GaN, cadmium–calcium complex (Cd<sub>Ga</sub>–Ca<sub>Ga</sub>), charge -1, spin 1/2, about Cs symmetry, nucleus: Ca with 4 N at 2.21 to 2.25 Å, part of the defect, 2.24 Å from the atom with the most spin; HSE06 hybrid DFT (remark: the isotropic part lacks core polarization); A<sub>iso</sub>(⁴³Ca): -13.8 MHz; anisotropic ⁴³Ca hyperfine constant b (A∥ = a + 2b): -5.59 MHz